Computed values

monoclinic Au3 P1 S1 Se3 (Cm) by DFT-r2SCAN → electron effective mass 0.27 m_0
NiAs-type MgTe by GLLB-SC → electron effective mass 0.32 m_0
Al2Se3 (Pna21), +0.8% uniaxial strain along [100] by DFT-r2SCAN (remark: doubtful) → electron effective mass 0.17 m_0
monoclinic Ir2 S1 Se1 Sn2 (Pc), +2.4% isotropic strain within the (010) plane by DFT-PBEsol → electron effective mass 1.95 m_0
trigonal Ca3 Ge2 O14 Sc3 Ta1 (P321), fixed Ca$_{3}$Sc$_{3}$Si$_{2}$TaO$_{14}$ cell by DFT-r2SCAN → electron effective mass 0.64 m_0
orthorhombic Al1 N4 Sc2 Y1 (Cmm2) by DFT-r2SCAN → electron effective mass 0.30 m_0
orthorhombic Cd3 S1 Te2 (Imm2), -2% isotropic strain within the (001) plane by r²SCAN+rVV10 → electron effective mass 0.10 m_0
Cs2Na2HfS4 (C222) by DFT-PBEsol → electron effective mass 0.47 m_0